C2N3Zr5 (R-3m) by PET-OMAD-S (machine-learned potential) → lowest zone-centre optic mode frequency (negative when imaginary) 104.6 cm-1
rutile titanium dioxide, P = 4.5 GPa by PET-MAD-S 1.6 (machine-learned potential) → lowest zone-centre optic mode frequency (negative when imaginary) -33.08 cm-1
Fe3Ni2Pd (C2/m) by EAM (force field) → lowest zone-centre optic mode frequency (negative when imaginary) 86.32 cm-1
AgO6SbTi2 (R3) by MACE-MPA-0 (machine-learned potential) → lowest zone-centre optic mode frequency (negative when imaginary) 81.21 cm-1
Al2TiW (Cmmm) by MACE-MPA-0 (machine-learned potential) → lowest zone-centre optic mode frequency (negative when imaginary) 99.90 cm-1
ClCs2F (P4/mbm) by vdW-DF-C09 → lowest zone-centre optic mode frequency (negative when imaginary) 17.36 cm-1
L10 PdPt by SevenNet-0 (machine-learned potential) → lowest zone-centre optic mode frequency (negative when imaginary) 77.61 cm-1
CdS (P63/mmc) by rev-vdW-DF2 → lowest zone-centre optic mode frequency (negative when imaginary) 58.90 cm-1
Ba4O12SnZr3 (P4/mmm) by r2SCAN meta-GGA → lowest zone-centre optic mode frequency (negative when imaginary) 62.68 cm-1
HfNb2O8Zr (Pm) by MACE-MPA-0 (machine-learned potential) → lowest zone-centre optic mode frequency (negative when imaginary) 79.47 cm-1
sphalerite (zinc sulfide), biaxial ε_∥ = -1%, (001) plane by DFT (PBE) → lowest zone-centre optic mode frequency (negative when imaginary) 277.6 cm-1
PtS (P42/mmc), +1.5% biaxial strain in the (001) plane by GFN1-xTB (tight binding) (remark: doubtful: it relaxed to a cell whose proportions differ from the given one's by over 8%) → lowest zone-centre optic mode frequency (negative when imaginary) 76.62 cm-1